crystal & space group & case & functional & result \\
\hline
ordered Cd$_{0.5}$Zn$_{0.5}$Te$_{0.5}$Se$_{0.5}$ & R3m & - & GW (G₀W₀@r2SCAN) & calculated energy band gap 1.91 eV \\
Mg2Pd4InSb & R-3m & - & r2SCAN & Fermi-level DOS projected onto Pd 4d orbitals (per eV per Pd atom) 0.21; Fermi-level DOS projected onto In 5s orbitals (per eV per In atom) 0.087; Fermi-level DOS projected onto In 5p orbitals (per eV per In atom) 0.61; Fermi-level DOS projected onto Sb 5s orbitals (per eV per Sb atom) 0.11; Fermi-level DOS projected onto Sb 5p orbitals (per eV per Sb atom) 0.40 \\
C$_{12}$H$_{15}$ClO$_3$ & P$\bar{1}$ & - & r2SCAN+rVV10 & electron effective mass 16.00 mₑ \\
SrZn$_2$GeSi & I4mm & - & r2SCAN & Fermi-level DOS projected onto Sr 4d orbitals (per eV per Sr atom) 0.13; Fermi-level DOS projected onto Zn 3d orbitals (per eV per Zn atom) 0.007; Fermi-level DOS projected onto Ge 4s orbitals (per eV per Ge atom) 0.016; Fermi-level DOS projected onto Ge 4p orbitals (per eV per Ge atom) 0.17; Fermi-level DOS projected onto Si 3p orbitals (per eV per Si atom) 0.17 \\
RhPtSi & F-43m & - & r2SCAN & G 85.4 GPa; E-modulus 228 GPa; Poisson's coefficient ν 0.34; density 12.2 g/cm³; incompressibility K 233 GPa; universal anisotropy 1.3 \\
Ag$_3$Sb$_4$F$_{24}$ & I$\bar{4}$3d & 121Sb Mössbauer spectrum & r2SCAN & isomer shift (IS) at the Sb site relative to InSb 9.84 mm/s; Sb quadrupole interaction eQV_zz 0.28 mm/s; antimony electric field gradient (V$_{zz}$) -0.63 ×10²¹ V/m²; EFG asymmetry (Sb) 0.00 \\
Ti$_4$FeAl$_2$O & P$\bar{3}$m1 & - & r2SCAN & enthalpy of formation -0.84 eV per atom \\
Ba$_2$Pd$_3$Ge$_5$ & Ibam & - & r2SCAN & number of electrons in occupied 5p states per Ba atom 6.0; DOS-weighted average of E − E$_F$ over occupied Ba 5p states -13.27 eV; number of electrons in occupied 4d states per Pd atom 9.3; DOS-weighted average of E − E$_F$ over occupied Pd 4d states -3.33 eV; number of electrons in occupied 4s states per Ge atom 1.6; DOS-weighted average of E − E$_F$ over occupied Ge 4s states -8.33 eV \\
NaIn$_2$AlF$_6$ & Fm$\bar{3}$m & - & r2SCAN & valence-band separation E$_{v1}$ − E$_{v2}$ 0.00 eV \\
Tl$_2$PtBr$_2$Cl$_2$ & Pmm2 & - & r2SCAN+rVV10 & elastic constant C$_{11}$ 28.2 GPa; elastic constant C$_{12}$ 14.7 GPa; elastic constant C$_{13}$ 14.8 GPa; elastic constant C$_{22}$ 35.3 GPa; elastic constant C$_{23}$ 8.1 GPa; elastic constant C$_{33}$ 34.1 GPa \\
NiMnI4 & R-3m & - & r2SCAN+U+rVV10 & m$_e$* in the ab plane 1.7 mₑ; effective electron mass in the c direction 23 mₑ \\
TiPtZn$_2$ & P2$_1$/m & - & r2SCAN & worst-axis resistivity scaling figure of merit ρ$_0$ × λ 25.0 ×10⁻¹⁶ Ω m² \\